{"compound": "Ag7V5", "space_group": "#12", "method": "PET-OMat-S (machine-learned potential)", "lowest optical phonon at the zone centre (negative if imaginary) [cm⁻¹]": 31.42}